DFT results

Crystal; Space group; System; Functional; Remark; Lowest resonant phonon-scattering frequency (sharp or broad, from the scattering phase shifts) [THz]
4H-silicon carbide; P63mc; Zn interstitial (Zn_i), neutral defect in the 4H polytype; HSE06 (partly with r2SCAN force constants) + T-matrix; "not checked against measurements; from a small supercell, whose images affect the defect strongly"; 2.9